At the r²SCAN+D3(BJ) level, GaSBr (#12) (remark: without LO-TO splitting) shows a top zone-centre optical mode of 363 cm^-1.
According to DFT (PBEsol), BaMnZnF6 (P312) (remark: without LO-TO splitting) has a top zone-centre optical mode of 418 cm^-1.